formula, space group, method, remark, highest-frequency Γ mode without LO–TO splitting [cm-1]
KMgSbCl6, P312, PET-OMAD-S+D3(BJ) (machine-learned potential), without LO-TO splitting, 299
Pb2CdSTe2, P-3m1, PET-MAD-S 1.6 (machine-learned potential), without LO-TO splitting, 185
MnSi2, I4/mmm, SevenNet-0 (machine-learned potential), without LO-TO splitting, 445
KZrSe2F, P21/m, SevenNet-l3i5+D3(BJ) (machine-learned potential), without LO-TO splitting, 526
IrRhZnAl, F-43m, optB88-vdW, without LO-TO splitting, 290
KLiMgO2, C2/m, MACE-MPA-0+D3(BJ) (machine-learned potential), without LO-TO splitting, 594
Ti3Ir2NiGa3, P-62m, DFT-PBEsol, without LO-TO splitting, 315
Mg3AuZn2, P4/mmm, BEEF-vdW, without LO-TO splitting, 246
CoCu, P4/nmm, MACE-MPA-0 (machine-learned potential), without LO-TO splitting, 231
tetragonal MnRh2Sb, -, DFT-PBEsol, without LO-TO splitting, 214
TiMnSb, P4/nmm, WC, without LO-TO splitting, 310
Cd4ZnTe5, I-4, Stillinger-Weber (force field), without LO-TO splitting, 251
LaNi2Zn5, Immm, PET-OMat-S (machine-learned potential), without LO-TO splitting, 245
La2PtAs2, P63/mmc, PET-OMat-S (machine-learned potential), without LO-TO splitting, 190
MnCu2Ga, Fm-3m, DFT-PBEsol, without LO-TO splitting, 234
Sc5Ga2N7, C2/m, DFT-PBEsol, without LO-TO splitting, 628
CaPtH4, Immm, PET-MAD-S 1.6 (machine-learned potential), without LO-TO splitting, 2129
KNaPdSe2, Cmc21, PET-OMAD-S (machine-learned potential), without LO-TO splitting, 238
Ra2ZrO4, I4/mmm, DFT-PBEsol, without LO-TO splitting, 513
SrPt2GaGe, P4/nmm, DFT-PBEsol, without LO-TO splitting, 216
Y3BiTe2, C2/m, DFT-PBEsol, doubtful: it relaxed to a cell whose proportions differ from the given one's by over 8%; without LO-TO splitting, 172
SrAuAg, P-6m2, DFT-PBEsol, without LO-TO splitting, 144
Co6PdNi, P3m1, SevenNet-0 (machine-learned potential), without LO-TO splitting, 301
BaBiBO4, C2/m, DFT-PBEsol, without LO-TO splitting, 1277
NiAgAl3, R3m, EAM (force field), without LO-TO splitting, 290
Mg2FeGa3, Cmcm, DFT-PBEsol, without LO-TO splitting, 301
Hf5TiRh4, P4/mmm, PET-OMat-S (machine-learned potential), without LO-TO splitting, 228
Cs2SnBrI3, Immm, PET-OMat-S (machine-learned potential), without LO-TO splitting, 84
SrPdSb, I41md, SevenNet-l3i5 (machine-learned potential), without LO-TO splitting, 154
Rh3In4, R-3m, PET-OMAD-S (machine-learned potential), without LO-TO splitting, 193
TiTa2Ge2, P4/mbm, PET-MAD-S 1.6 (machine-learned potential), without LO-TO splitting, 320
MnIr2Al3, P4/mmm, SevenNet-l3i5 (machine-learned potential), without LO-TO splitting, 393